Calculated properties

formula & symmetry & case & functional & remark & result \\
\hline
missing oxygen atom in amorphous In-Ga-Mg oxide with In, Ga and Mg in the atomic ratio 1:1:1 & - & mean across sites, E$_{F}$ at CBM, reservoir ½O$_{2}$ & HSE06 hybrid DFT & a learned potential made the glass; not checked against measurements; at some sites another trap is over 1 eV lower & formation energy of the defect in the 0 charge state 3.67 eV \\
gaseous Si(OH)(OEt)3 & - & name: triethoxy(hydroxy)silane & binary-encounter-Bethe (BEB) theory on G0W0 levels//ωB97X-D3(BJ) & this method missed its lab check & peak total electron-impact ionisation cross-section 27.3 Å² \\
La,Y-codoped polar orthorhombic (Pca2_1) HfO$_{2}$ with La on 3.12% and Y on 3.12% of the cation sites and compensating vacancies on 1.56% of the O sites & - & fully relaxed, single Hf$_{30}$LaYO$_{63}$ SQS & HSE06 hybrid DFT & not checked against measurements & VRH bulk modulus 207 GPa; Hill shear modulus, G$_{H}$ 109 GPa \\
cubic indium sesquioxide & - & Os atom occupying an In lattice site (OsIn), In site in a shell of 6 O, mean radius 2.18 Å, charge states +3 and +2 with net moments of 2 μB and 3 μB respectively, the +3 state being metastable & r2SCAN meta-GGA & one charge would lose its carrier to a band; the host also self-traps holes; from an extrapolated curve; such barriers missed their lab check, and real ones can be far lower & Marcus activation energy for hole capture by the defect in charge state +2 0.21 eV \\
bare InP (110) substrate & - & surface In atom (bonded to 3 P, and to O of the adsorbate; 0.5 Å below the adsorbate-free surface's top heavy atom; one of 2 alike) beside intact adsorbed MoO2Cl2, adsorbed at a surface density of 0.68 × 10¹⁴ per cm² & r2SCAN on r2SCAN+rVV10 geometries & - & Q$_{Bader}$ of In (ground state) 1.00 e; Q$_{Bader}$ of In (final state, incl. core-hole charge) 1.17 e \\
sapphire (aluminium oxide) & - & Co interstitial (Co$_\text{i}$), charge +1, spin 1, about S6 symmetry, nucleus: Al with 6 O at 1.83 to 2.03 Å, 2.81 Å from the atom with the most spin, mean of 6 alike & PBEsol on HSE06 geometries & - & ²⁷Al C$_{Q}$ 1.89 MHz; N↑ − N↓ in the atom's Voronoi cell -0.002 electrons \\
uncoated GaN(10$\bar{1}$0) substrate & - & ordered monolayer of the thiol C12H10S (R-SH → RS* + H*, R = biphenyl-4-yl, H* on a surface anion), coverage 4.06 molecules nm⁻², 2 per surface cell & optB88-vdW on rev-vdW-DF2 geometries & this kind of calculation missed its lab check; such changes were mostly too negative & ΔWF upon coating (vacuum-level offset, band bending not included) -0.66 eV \\
hafnium zirconate (HfZrO$_{4}$) & Pc & Y–Sc defect pair (YHf–ScHf), polar orthorhombic phase, Hf and Zr in alternate (001) planes, charge 0, atom: Sc with 7 O at 2.09 to 2.44 Å, part of the defect & r2SCAN meta-GGA & - & QTAIM atomic charge of Sc in the ground state 2.11 e \\
In-Ga-Zn oxide (amorphous, 10:1:1 metal atomic ratio) & - & metal with the most spin at an O vacancy (charge +1) & LAK on r2SCAN geometries & not checked against measurements; a learned potential made the glass; the isotropic part lacks core polarization; such forms are almost never the stable ones; most sites may ionize in a larger cell; some sites ionize in HSE06 & A$_{iso}$ for ¹¹⁵In (mean, 8 In sites) 3112 MHz; A$_{iso}$(¹¹⁵In) (min. of 8 sites where that metal is In) 1476 MHz; A$_{iso}$(¹¹⁵In) (max. of 8 sites where that metal is In) 4710 MHz; variation (1σ) of the isotropic hyperfine coupling constant of the ¹¹⁵In nucleus over 8 sites where that metal is In 1120 MHz; isotropic ¹¹⁵In hyperfine coupling, mean over the 4 sites where it's bonded to 4 O 2681 MHz \\
gas-phase formation of W(PH$_{2}$)Cl$_{4}$ and HCl from WCl$_{5}$ and PH$_{3}$ by protonolysis & - & - & ωB97M-V//ωB97X-D3(BJ) & - & Eckart tunneling correction factor for the highest transition state at 100 °C 1.4; Eckart tunneling correction factor for the highest transition state at 200 °C 1.2; Eckart tunneling correction factor for the highest transition state at 300 °C 1.2; Eckart tunneling correction factor for the highest transition state at 400 °C 1.1 \\
Hf diffusion along the coincidence interface of Cu(111) with Ti-terminated TiN(111) & - & matched at 4:3 surface cells, rotated by 30°, TiN strained by -2.4% and -2.4% & DFT (PBEsol) & the same calculation in r2SCAN missed its lab check; an idealized interface & activation energy for diffusion along [$\bar{1}$01] (including any defect formation energy) 1.33 eV; activation energy for diffusion along [1$\bar{2}$1] (including any defect formation energy) 1.33 eV \\
β-Si3N4(0001) with 6.0 NH2 and 6.0 NH per nm² & - & band of the antisymmetric N-H stretch of weakly hydrogen-bonded NH2 bonded to Si (4 modes per cell) at the reacting site before the step Ru(chd)(CO)3 → Ru(chd)(CO)2* + CO (chd = 1,3-cyclohexadiene), 1.5 nm² cell & r2SCAN+rVV10 & such values missed their lab check in r2SCAN+rVV10; rough for a hydrogen-bonded group & fundamental frequency in the Morse oscillator model 3441 cm⁻¹ \\
the aqueous cleavage of the Si-O bond of Si(C2H5)(CH3)2-OSiH3 (a cluster model of a silylated oxide or low-k film) by HF & - & 3 further explicit waters, etchant at 1 mol/L, direct path with no adduct & LC-ωPBE-D3(BJ)/SMD//B3LYP-D4 & this method missed its lab check; the change with temperature is unreliable & log10 of the Eyring rate constant per bond (s⁻¹) at 80 °C and 1 M etchant -4.9 \\
step MoO$_{2}$Br$_{2}$* + SiI$_{3}$* → MoO$_{2}$Br* + SiBrI$_{3}$* on the Si-terminated (10$\bar{1}$1) facet of hexagonal MoSi$_{2}$ & - & - & harmonic transition-state theory on rev-vdW-DF2 & this method missed its lab check on barriers; the surface itself rearranges; close to its periodic image, so may depend on the cell's size; further bonds break past the saddle & log10 of the reverse rate coefficient in s⁻¹ per surface site at 300 °C, for unit coverages of the reacting species 10.5 \\
zircon-type hafnium(IV) silicate & - & H–B defect pair (H$_\text{i}$–B$_\text{Si}$), charge +1, spin 1/2, about C1 symmetry, nucleus: O with 1 B at 1.55 Å and 2 Hf at 2.33 to 2.46 Å, with the most spin & HSE06 hybrid DFT & - & ¹⁷O A-tensor eigenvalue of smallest magnitude 71.2 MHz; ¹⁷O A-tensor eigenvalue of intermediate magnitude 72.1 MHz; ¹⁷O HFC principal value A$_{ii}$ (greatest in magnitude) -310 MHz; core-polarization contribution to the ¹⁷O isotropic hyperfine coupling constant 108 MHz \\
niobium disilicide (NbSi$_{2}$) & P6$_{2}$22 & vacancy-mediated Mo diffusion, substituting for Nb, as a complex with a vacant Nb site & optB86b-vdW on r2SCAN geometries & not checked against measurements & binding energy of the solute–vacancy pair (positive values mean binding) 0.19 eV \\
the gas-phase dissociative ionization e⁻ + SiH(NMe2) → SiH + NMe2⁺ (rearranged) + 2 e⁻ & - & - & r2SCAN-D4//ωB97X-D3(BJ) & not checked against measurements & 0 K thermochemical threshold energy 9.85 eV \\
Mo & Im-3m & Ti-Cl pair (Ti on Mo's site and Cl on Mo's site), 108-site supercell, 4.15 Å apart, on lattice sites 4.46 Å apart, sharing 2 host neighbours & RPBE on rescaled r2SCAN geometries & the same calculation in r2SCAN missed its lab check on indium's pairs in Cu and Ag & binding energy (positive for attraction) 0.006 eV \\
reaction Ir(Me-amd)(CO)2* → Ir(Me-amd)(CO)* + CO* on Ir(111) precovered with 5.6 NH per nm² & - & 1.61 nm² cell, Me-amd: N,N'-dimethylacetamidinate & rev-vdW-DF2 & the layer has a lower arrangement that the search missed; the saddle has no imaginary mode on a rigid slab; the layer rearranges into a higher form than its reference, and a lower one may exist; the search may have missed a lower arrangement of the layer & stretched Ir-C bond length in the TS geometry (bond breaking) 3.29 Å; transition-state net Bader charge of the adsorbate -0.54 e; zero-point energy correction to the forward activation energy -0.04 eV \\
bare β-Ga2O3(010) & - & reaction TiCl4 → TiCl3* + Cl* (dissociative adsorption), 1.37 nm² cell & r2SCAN+rVV10 & this method missed its lab check on barriers; a higher saddle may lie on the way; a lower path may exist; other bonds change too; the saddle covers only a later part of the step & activation energy from the start of the reaction path 0.02 eV; ΔE$_{TS}$ with reactants at infinite separation as reference -3.38 eV \\
(0001)-oriented wurtzite Al$_{0.67}$Sc$_{0.33}$N between short-circuited titanium-terminated TiN(111) electrodes & - & 8 cation planes thick, ordered alloy with zigzag chains of the rarer cation, rock-salt TiN strained to fit the film, single domain, with 1/3 F added for each outermost cation at its top interface, polarized toward the top interface & PBEsol on r2SCAN+rVV10 geometries & the same calculation in HSE06 missed its lab check; the electrode is strained by up to 5.6% & E$_{C}$ − E$_{F}$ at the interface that the polarisation points away from 0.42 eV; Schottky barrier for electrons Φ$_{Bn}$ (P toward the contact) 1.01 eV; depth of the valence-band maximum below the electrode Fermi level (P away from the interface) 2.40 eV; depth of the valence-band maximum below the electrode Fermi level (P toward the interface) 1.81 eV \\
TaN & Fm-3m & free-standing 0.59 nm diameter [110] nanowire, 8 atoms per repeat, as Ta4N4, 300 K, current along the wire & PBEsol on rescaled r2SCAN geometries & not checked against measurements & ballistic conductance 2.02 G₀; area-normalized ballistic conductance 0.578 ×10¹⁵ S/m²; per-area ballistic conductance ratio (G/A)/(G/A)_bulk 0.347; conductivity normalised by its bulk value at the same constant τ 0.199; relative contribution of the higher-conductance spin channel to the ballistic conductance 50 % \\
the aqueous cleavage of the Al-O bond of AlCl2(H2O)-OAl(OH)2(H2O) (a cluster model of Al2O3) by HCl & - & 3 further explicit waters, etchant at 1 mol/L, its parts already together, a path on which the metal first binds the new group & ωB97M-V/C-PCM//B3LYP-D4 & this method missed its lab check; includes the metal's uptake of water; the metal may hold too few waters; forms with a further bridge, which can be much lower, were left out & G$_{rel}$ of the reactant complex (RC) at 25 °C, with the infinitely separated reactants set to zero -64.2 kJ mol⁻¹; G$_{rel}$ of the Al–Cl bond-forming, H-transfer transition state TS1 (25 °C, zero at separated reactants) -39.7 kJ mol⁻¹; G$_{rel}$ of the intermediate after coordination of a new non-water ligand to the metal and before bond cleavage (25 °C, reference: separated reactants) -56.0 kJ mol⁻¹; ΔG‡(TS2) with respect to the separated reactants for Al–O bond scission at 25 °C -3.6 kJ mol⁻¹; ΔG(separated reactants → product complex) at 25 °C -33.5 kJ mol⁻¹ \\
In-Ga-Zn oxide (amorphous, 2:3:1 metal atomic ratio) & - & O atom (bonded to 1 In and 2 Ga; 2.80 Å from the defect) at an O vacancy holding one H (charge +1; as H on metal; the missing O was bonded to 2 Ga and 1 Zn; nearest metals Ga at 1.7 Å, Zn at 2.2 Å, Ga at 2.2 Å, Zn at 2.8 Å and Ga at 3.2 Å) & HSE06 on r2SCAN geometries & such values missed their lab check; a learned potential made the glass; includes a lasting rearrangement of the glass; the sign means little, as η is near 1 & ¹⁷O quadrupolar coupling constant C_Q -4.31 MHz \\
tungsten monocarbide (WC) & P$\bar{6}$m2 & vacancy-mediated Cr diffusion, substituting for W, as a complex with a vacant W site & r2SCAN meta-GGA & not checked against measurements & binding energy of the solute–vacancy pair (positive values mean binding) 0.07 eV \\
reconstructed a-HfO$_{2}$ surface with F & - & recoil ejection of HfF from the surface, 26.12 eV recoil along the outward surface normal applied to HfF as a unit, bridging ligands included, 4 Hf-O, 2 Hf-F and 1 F-Hf surface bonds, Hf 3.49 Å beneath the topmost atom, 1.19 nm² supercell, T = 0 K, single MD trajectory, fragment taken as the kicked atoms with any ligands carried along, less any that detached & r2SCAN molecular dynamics & a learned potential made the glass & restoring force on the departing fragment at 10.21 fs 7.24 eV/Å; restoring force on the departing fragment at 21.59 fs 8.56 eV/Å; restoring force on the departing fragment at 33.96 fs 7.33 eV/Å; restoring force on the departing fragment at 47.51 fs 2.20 eV/Å; restoring force on the departing fragment at 60.82 fs 6.27 eV/Å; restoring force on the departing fragment at 77.79 fs 5.83 eV/Å \\
gas-phase formation of WH$_{4}$Cl$_{2}$ and HCl from WH$_{3}$Cl$_{3}$ and H$_{2}$ by protonolysis & - & - & PBE0-D3(BJ)//ωB97X-D3(BJ) & the same calculation in ωB97M-V missed its lab check on transition metals' reaction enthalpies & Δ$_{r}$H(298 K) 96.6 kJ mol⁻¹ \\
platinum dialuminide (PtAl$_{2}$) & Fm$\bar{3}$m & free-standing (110) nanofilm (thickness 0.83 nm), at 300 K, for charge transport in the [1$\bar{1}$0] direction in a slab of 4 atomic planes & RPBE on rescaled r2SCAN geometries & not checked against measurements & ballistic-limit G/W 7.37 G₀/nm; area-normalized ballistic conductance 0.676 ×10¹⁵ S/m²; per-area ballistic conductance ratio (G/A)/(G/A)_bulk 0.781; conductivity normalised by its bulk value at the same constant τ 0.551 \\
reaction ZrBr4* + Si* → ZrBr3* + SiBr* on Si-terminated ZrSi2(021) (axes c < a < b) & - & - & RPBE//rev-vdW-DF2 & the saddle has no imaginary mode on a rigid slab & activation energy relative to the separately adsorbed reactants 0.47 eV \\
reaction Al(N(CH3)2)3I* → Al(N(CH3)2)2I* + N(CH3)2* on Al/Cu-terminated θ-CuAl2(101) & - & - & rev-vdW-DF2 & this method puts whole depositions too far uphill & reaction energy relative to isolated adsorbed species, without coadsorbate interactions -0.64 eV \\
amorphous Ga-Zn-O with Ga:Zn = 5:1 & - & Zn atom (bonded to 4 O; to 5 O without the defect; 2.27 Å from the defect) at an O vacancy (charge 0; the missing O was bonded to 2 Ga and 1 Zn; nearest metals Ga at 1.4 Å, Ga at 1.6 Å, Zn at 2.3 Å, Ga at 2.8 Å and Ga at 3.2 Å) & HSE06 on r2SCAN geometries & such values missed their lab check; a learned potential made the glass & electric quadrupole interaction constant C_Q(⁶⁷Zn) 24.3 MHz \\
O vacancy near the interface of amorphous Al$_{2}$O$_{3}$ on monolayer WSe$_{2}$ & - & 1.7 Å into the amorphous Al2O3 from interface 1, total charge 0, reaction: the O vacancy + H2 → 2 H on its cations & r2SCAN+rVV10 + transition-state theory with a kT/h prefactor & one path at one site in one model; may include a change elsewhere in the stack; not checked against measurements & log10(k$_{f}$/s⁻¹) with zero-point energy correction at 125 °C 2.0; log10(k$_{f}$/s⁻¹) with zero-point energy correction at 400 °C 6.7; log10(k$_{reverse}$ [s⁻¹]) at 125 °C, incl. ZPE -8.5; log10(k$_{reverse}$ [s⁻¹]) at 400 °C, incl. ZPE 0.5 \\